Q: What does DFT (PBE) give for Mn2ReCSn (P4/mmm) (+1% biaxial strain in the (001) plane)?
A: The magnetic moment is 0.53 μB per atom.

Task: estimate the DFT (r2SCAN) result for Co7Mo3Nb2W (R3m, no. 160) (+1.5% biaxial strain parallel to (11-20)) (remark: doubtful).
Answer: volume 13.4 Å³ per atom

Q: What does DFT (PBEsol) give for ZnCdMgTe3 (P3m1, no. 156) (-0.5% biaxial strain parallel to (0001))?
A: The electron effective mass is 0.09 electron masses.

Task: estimate the PBE+D4 result for Al3PAs2 (C2221).
Answer: hole mass (harmonic mean over directions) 0.268 m_e